DFT results

Li2TlPO4 (space group I-42m, #121), -1.5% uniaxial deformation along [100], cell otherwise fixed; PET-MAD-S 1.6 (machine-learned potential); lowest optical phonon at the zone centre (negative if imaginary): 49.24 cm⁻¹
ZrVGa (space group I4/mmm, #139); PET-OMat-S (machine-learned potential); lowest optical phonon at the zone centre (negative if imaginary): 108.4 cm⁻¹
GdGa3O6 (space group R3, #146), uniaxial strain ε = -1.2% along [0001]; r²SCAN; lowest optical phonon at the zone centre (negative if imaginary): 125.3 cm⁻¹
BaMgCu2 (space group R-3m); MACE-MPA-0 (machine-learned potential); lowest optical phonon at the zone centre (negative if imaginary): 57.45 cm⁻¹